Simulation summary

formula; functional; remark; result
a single Rh adatom at an A step (with a square microfacet), with Bi in every second site of its edge, of Rh(111); transition-state theory on r2SCAN+rVV10 with PBEsol's prefactor; "this method missed its lab check on barriers; the adatom is metastable, as it's lower once it enters or rearranges the surface; the slab's magnetism may be an artefact; the added element's arrangement is assumed; the prefactor is assumed, and may be tenfold off"; "single-path rate of terrace migration by hopping at 25 °C 3.7e+10 s⁻¹; single-path rate of terrace migration by hopping at 100 °C 9.3e+10 s⁻¹"
one adsorbed Al atom at a B-type step (triangular microfacet) of Al(111) with an alternating Al–Mg step edge; transition-state theory on RPBE with r2SCAN+rVV10's prefactor; "the same calculation in r2SCAN+rVV10 missed its lab check on barriers; the added element's arrangement is assumed; only a scale, as the barrier is under 3 kT"; "single-path rate of terrace migration by hopping at 100 °C 2e+11 s⁻¹; single-path rate of terrace migration by hopping at 250 °C 4.1e+11 s⁻¹; single-path rate of terrace migration by hopping at 400 °C 6e+11 s⁻¹"
In/Pd(111) (single adatom, B step, triangular microfacet); transition-state theory on PBEsol; "the same calculation in r2SCAN+rVV10 missed its lab check on barriers; the program warned about an electronic state"; "single-path rate of terrace migration by hopping at 25 °C 3e+10 s⁻¹; single-path rate of terrace migration by hopping at 100 °C 6.4e+10 s⁻¹"
single Hf adatom at a type-A step edge (square microfacet) of Pt(111); transition-state theory on RPBE with PBEsol's prefactor; "the same calculation in r2SCAN+rVV10 missed its lab check on barriers; the adatom is metastable, as it's lower once it enters or rearranges the surface; only a scale, as the barrier is under 3 kT"; single-path rate of terrace migration by hopping at 400 °C 2.1e+11 s⁻¹